DFT-r2SCAN gives Al3 Cu2 Sr1 in P6/mmm, #191 (using the SrAg2Al3 cell parameters) a density of states within about 0.2 eV of the Fermi energy of 0.318 states/eV per atom, an unscreened plasma energy averaged over polarisation directions of 5.216 eV, a basal-plane Drude plasma energy ħω_p of 5.132 eV, a c-axis Drude plasma frequency of 5.380 eV, a direction-averaged ρλ of 15.86 10⁻¹⁶ Ω m² and a ρλ perpendicular to the c-axis of 16.04 10⁻¹⁶ Ω m².

DFT-PBEsol predicts that F6 In1 Th1 Tl1 in P-6, #174 ((0001)-plane biaxial strain: +1.5%) (remark: without LO-TO splitting) has a highest Γ-point phonon frequency of 431 cm-1.